DFT results

With LAK, we obtain for SnAl2C2 [P-3m1, trigonal] an energy of formation of 0.44 eV/atom.
Calculations on Sn2SiO4 [Fd-3m, cubic] with PBEsol yield an energy of formation of -1.70 eV/atom.
Calculations on Al3NP2 [Imm2, orthorhombic] with PBE (remark: doubtful: it includes the strain energy of another functional's geometry) yield an energy of formation of -0.74 eV/atom.
With PBEsol, we obtain for Sr4Te3S [Pm-3m] an energy of formation of -1.78 eV/atom.
With SevenNet-l3i5 (machine-learned potential), we obtain for InAlNSb [R3m, rhombohedral] an energy of formation of 0.01 eV/atom.
Calculations on VW3 [Fm-3m, cubic] with PET-OMAD-S (machine-learned potential) yield an energy of formation of -0.07 eV/atom.
With LAK, we obtain for Mo3Al [Immm, orthorhombic] (remark: doubtful: it includes the strain energy of another functional's geometry) an energy of formation of -0.11 eV/atom.
With PET-OMat-S (machine-learned potential), we obtain for LiCdPS4 [I-4, tetragonal] an energy of formation of -0.64 eV/atom.